Zr7Pb3C4H4 [#164] by PBEsol → density ρ 8.17 g/cm³, signed distance to the hull of all other phases (positive above) 30 meV/atom, DOS(E_F) 0.27 per eV per atom
Na2Si25C24H15I [P1] by r²SCAN → density ρ 2.38 g/cm³, signed distance to the hull of all other phases (positive above) 44 meV/atom, cohesive energy 5.30 eV per atom
CaLuSi2 [Pmmn] by r²SCAN → density ρ 5.22 g/cm³, signed distance to the hull of all other phases (positive above) 23 meV/atom, cohesive energy 4.64 eV per atom, DOS(E_F) 0.36 per eV per atom
PtAu [P-6m2] by r²SCAN → density ρ 19.87 g/cm³, cohesive energy 4.51 eV per atom, DOS(E_F) 0.447 per eV per atom
K3Ta4N8 [#81] by r²SCAN → density ρ 5.27 g/cm³, signed distance to the hull of all other phases (positive above) 158 meV/atom, cohesive energy 5.81 eV per atom, DOS(E_F) 0.38 per eV per atom
YCu3Ti4O12 [#204] by r2SCAN+U → density ρ 5.39 g/cm³, signed distance to the hull of all other phases (positive above) 35 meV/atom, DOS(E_F) 0.29 per eV per atom
InPaO3 [#160] by r2SCAN+rVV10 → density ρ 7.98 g/cm³, signed distance to the hull of all other phases (positive above) 172 meV/atom, cohesive energy 6.48 eV per atom
Zr5InBi3 [P63/mcm] by r²SCAN → density ρ 9.56 g/cm³, signed distance to the hull of all other phases (positive above) -18 meV/atom, cohesive energy 4.67 eV per atom, DOS(E_F) 0.41 per eV per atom
PdAuSe4 [#10] by r2SCAN+rVV10 → density ρ 7.85 g/cm³, signed distance to the hull of all other phases (positive above) -8 meV/atom, cohesive energy 3.35 eV per atom, DOS(E_F) 0.40 per eV per atom
CsZr2Nb14V9Cr12Si6Te2 [#187] by r²SCAN → density ρ 6.88 g/cm³, signed distance to the hull of all other phases (positive above) 159 meV/atom, cohesive energy 4.99 eV per atom, DOS(E_F) 0.55 per eV per atom
Mn5GeSi2 [#63] by r²SCAN → density ρ 6.42 g/cm³, signed distance to the hull of all other phases (positive above) 4 meV/atom, cohesive energy 3.98 eV per atom, DOS(E_F) 0.33 per eV per atom
fcc Co, spin-paired calculation by r²SCAN → density ρ 9.85 g/cm³, cohesive energy 4.23 eV per atom, DOS(E_F) 1.856 per eV per atom [observed: Co (fcc, Fm-3m): cohesive energy 440 kJ/mol (heat of atomization at 298 K); Co (β, fcc (A1), Fm-3m): density 8.7 g/cm³ (291 K)]
Mo2MnC2 [#63] by r²SCAN → density ρ 8.42 g/cm³, signed distance to the hull of all other phases (positive above) 134 meV/atom, cohesive energy 5.94 eV per atom, DOS(E_F) 0.48 per eV per atom
Li3CaLuSiN4 [#11] by r²SCAN → density ρ 4.94 g/cm³, signed distance to the hull of all other phases (positive above) 21 meV/atom, cohesive energy 4.74 eV per atom
In3Te2Se [#12] by r²SCAN → density ρ 5.32 g/cm³, signed distance to the hull of all other phases (positive above) 19 meV/atom, cohesive energy 2.90 eV per atom
Tc3Si [#12] by PBEsol → density ρ 10.04 g/cm³, signed distance to the hull of all other phases (positive above) -16 meV/atom, DOS(E_F) 0.58 per eV per atom [observed: Tc3Si (phase not stated): density 9.822 g/cm³ (X-ray)]